First-principles data

Mg2TiPd9 (P4/mmm), W substitutional on Ti, 1 out of 4; r²SCAN; density of states within about 0.4 eV of the Fermi level 0.754 states/eV per atom
(110)-oriented Y3AlN surface (Cmcm), film thickness 13.6 Å; GGA-PBEsol; density of states within about 0.4 eV of the Fermi level 0.795 states/eV per atom
L10 VIr (P4/mmm), Ni substitutional on Ir, 1 out of 16; HSE (remark: doubtful: the cells may differ in a second way, such as a distortion that only some of them made, so their differences needn't come from the stated change); density of states within about 0.4 eV of the Fermi level 0.592 states/eV per atom
Nb9Bi2S16 (Cm), close pair; optB88-vdW; density of states within about 0.4 eV of the Fermi level 0.501 states/eV per atom
PuB2C (R-3m); DFT-LDA; density of states within about 0.4 eV of the Fermi level 1.319 states/eV per atom; spin polarisation near the Fermi level 80.01 %; largest spin moment on one atom 4.215 μB
Ta2Nb6Co (Immm); r²SCAN; density of states within about 0.4 eV of the Fermi level 0.960 states/eV per atom; energy of mixing from Ta8Co and Nb8Co in the I4/mmm structure 10.02 meV/atom
Ge3Si7C2 (P3m1), neutral O interstitial, supercell size: 36 atoms; HSE (remark: doubtful: the cells may differ in a second way, such as a distortion that only some of them made, so their differences needn't come from the stated change); density of states within about 0.4 eV of the Fermi level 0.037 states/eV per atom
CaPt4Al6 (P-6m2), In substitutional on Al (5-fold site), 1 out of 18; r²SCAN; density of states within about 0.4 eV of the Fermi level 0.338 states/eV per atom
Pd3Ni4Ge4 (Imm2); HSE03; density of states within about 0.4 eV of the Fermi level 0.312 states/eV per atom
Mg2NiAg (P4/mmm); r²SCAN; density of states within about 0.4 eV of the Fermi level 0.400 states/eV per atom
VCo2NiSi5 (P3m1), As substituting for Si (site 1 of 5), 1 in 20; r2SCAN+rVV10; density of states within about 0.4 eV of the Fermi level 0.236 states/eV per atom
Sn5Ge7 (Cm); OFR2; density of states within about 0.4 eV of the Fermi level 0.079 states/eV per atom
2H-TaS2 (P63/mmc), Pb substituting for Ta, 1 in 8; r²SCAN (remark: doubtful: the cells may differ in a second way, such as a distortion that only some of them made, so their differences needn't come from the stated change); density of states within about 0.4 eV of the Fermi level 0.518 states/eV per atom
WMo9Ge6 (C2), neutral antisite W on the Ge sublattice (next to 9 Mo and 1 W), supercell size: 32 atoms; GGA-PBEsol; density of states within about 0.4 eV of the Fermi level 0.672 states/eV per atom
pyrite-type ruthenium oxide; GGA-PBEsol; density of states within about 0.4 eV of the Fermi level 0.543 states/eV per atom
Ta2WSn (Ama2); HSEsol; density of states within about 0.4 eV of the Fermi level 0.321 states/eV per atom
ScZr9In2 (P4/mmm), neutral antisite Zr on the In sublattice, supercell size: 24 atoms; GGA-PBEsol; density of states within about 0.4 eV of the Fermi level 1.228 states/eV per atom
UNi4Zn (F-43m); r2SCAN+SOC; density of states within about 0.4 eV of the Fermi level 1.203 states/eV per atom
ZrRh6Ge4 (P-6m2), Sn substitutional on Ge (6-fold site), dopant: Sn, 25%; r2SCAN-L; density of states within about 0.4 eV of the Fermi level 0.483 states/eV per atom
YCuAl2 (C2/m), La substitutional on Y (20-fold site), 1 out of 9; r2SCAN+SOC; density of states within about 0.4 eV of the Fermi level 0.495 states/eV per atom
Ni6SiS2 (I4mm); HSE; density of states within about 0.4 eV of the Fermi level 0.381 states/eV per atom
MgRh6Si4 (P-6m2), Sb substitutional on Si (9-fold site), 1 out of 12; HSE; density of states within about 0.4 eV of the Fermi level 0.259 states/eV per atom
Ca2MgZn3 (R-3m), Cd substituting for Zn, 1 in 12; GGA-PBEsol; density of states within about 0.4 eV of the Fermi level 0.588 states/eV per atom
CaZn2Sn2 (P4/nmm), neutral antisite Zn on the Sn sublattice (4-fold site), supercell size: 30 atoms; vdW-DF2; density of states within about 0.4 eV of the Fermi level 0.270 states/eV per atom
Ta4Mo3 (I4/mmm), Hf substituting for Ta (14-fold site), 1 in 20; N12; density of states within about 0.4 eV of the Fermi level 0.960 states/eV per atom
Nb3Te4 (P63/m), In substituting for Nb, 1 in 18; HISS; density of states within about 0.4 eV of the Fermi level 0.212 states/eV per atom
Ta2Si (ditantalum silicide) (I4/mcm); vdW-DF3-opt2; density of states within about 0.4 eV of the Fermi level 0.600 states/eV per atom
Hf5Si4 (P-31m); WC; density of states within about 0.4 eV of the Fermi level 0.456 states/eV per atom
CoNiCu (P4mm), neutral Co monovacancy (next to 4 Co and 8 Cu), supercell size: 54 atoms; GGA-PBEsol; density of states within about 0.4 eV of the Fermi level 1.158 states/eV per atom; spin polarisation near the Fermi level -58.98 %; net spin moment of the cell 37.91 μB; largest spin moment on one atom 1.729 μB
TiPtNiZn (I-4m2), neutral Pt monovacancy, supercell size: 32 atoms; r²SCAN (remark: doubtful: the average over energy may be far from the value at the Fermi level itself, and can even change the other way); density of states within about 0.4 eV of the Fermi level 0.503 states/eV per atom
NbS (P-3m1); HSE12s; density of states within about 0.4 eV of the Fermi level 0.501 states/eV per atom
Sc6GeS5 (C2/m); BEEF-vdW; density of states within about 0.4 eV of the Fermi level 0.479 states/eV per atom